[r2SCAN+U] Mn3Ti5O16 (space group Cm): net magnetic moment μ = 0.00 μB/atom
[r2SCAN+rVV10] PuIF (space group P4/nmm): magnitude of the Pu spin magnetic moment with spin-orbit coupling = 5.02 Bohr magnetons
[r2SCAN] Ti2MnIr2AgGa2 (space group P-4m2): average spin moment m_s per Mn site including the moments it induces = 3.11 Bohr magnetons
[r2SCAN] LuUCu4Si4 (space group P4/mmm): net magnetic moment μ = 0.00 μB/atom
[r2SCAN] LaMgNi10 (space group Pmmm): nearest-neighbour Ni–Ni distance = 2.36 angstrom, first-neighbor distance r(Mg–Ni) = 2.65 angstrom, first-neighbor distance r(La–Ni) = 2.86 angstrom
[r2SCAN] LaRuP (space group P213): λ_dip (reflectance) = 490 nm, reflectivity at the dip = 48 %
[r2SCAN+rVV10] C9H9NO5S (space group P-1): first-neighbor distance r(O–S) = 1.44 angstrom
[r2SCAN+rVV10] C5H5N9O6 (space group P-1): electron DOS effective mass = 4.9 m0, effective conduction band density of states (300 K) = 2.7e+20 cm⁻³, ΔE to next CB = 0.08 eV, hole mass = 6.0 m0, effective hole mass for density of states calculations = 11 m0, N_v at 300 K = 9.7e+20 cm⁻³
[r2SCAN] BaCu3Se3 (space group Pm-3n): EFG V_zz (Ba) = 0.00 ×10²¹ V/m², EFG V_zz (Cu) = -0.37 ×10²¹ V/m², EFG asymmetry parameter η at the Cu site = 0.00, magnitude of the Cu quadrupole coupling constant = 1.95 MHz, highest Cu NQR frequency = 0.976 MHz, EFG V_zz (Se) = 9.11 ×10²¹ V/m²
[r2SCAN] Ni3Rh2Cu (space group Fddd): heat of formation = 0.04 eV/atom
[r2SCAN+U+rVV10 shifted to the HSE06 gap] MoF4 (space group P1): lowest photon energy with direct absorption coefficient α_dir ≥ 1 μm⁻¹ = 3.59 eV, computed energy difference ΔE (absorption onset minus band gap) = 0.61 eV, lowest photon energy with direct absorption coefficient α_dir ≥ 10 μm⁻¹ = 5.55 eV, direct optical absorption coefficient α at λ = 589 nm = 0.00 per μm, theoretical maximum power conversion efficiency of a 0.5 μm thick solar cell from direct absorption = 1.2 %
[r2SCAN+rVV10] RbAgThTe3 (space group Cmcm): electron DOS effective mass = 1.0 m0, effective conduction band density of states (300 K) = 2.6e+19 cm⁻³, ΔE to next CB = 0.04 eV, hole mass = 0.66 m0, effective hole mass for density of states calculations = 0.98 m0, N_v at 300 K = 2.4e+19 cm⁻³
[r2SCAN] CdMnCr4Se8 (space group F-43m): computed smallest direct band-gap energy E_g,dir = 1.12 eV
[r2SCAN+rVV10 shifted to the HSE06 gap] Na2AgBr2Cl (space group I4/mmm): lowest photon energy with direct absorption coefficient α_dir ≥ 1 μm⁻¹ = 4.74 eV, computed energy difference ΔE (absorption onset minus band gap) = 1.14 eV, lowest photon energy with direct absorption coefficient α_dir ≥ 10 μm⁻¹ = 4.91 eV, direct optical absorption coefficient α at λ = 589 nm = 0.00 per μm, theoretical maximum power conversion efficiency of a 0.5 μm thick solar cell from direct absorption = 0.0 %
[r2SCAN+rVV10] Y2CBr2 (space group R-3m): hole effective mass m_h* in the (001) plane = 1.4 m0, m_h* (∥ c) = 26 m0
[r2SCAN] Sr2Ir2Al3 (space group C2/m): CIELAB lightness L* = 75, a* = -3, CIELAB b* = 8, colour coordinate C* (CIELAB) = 8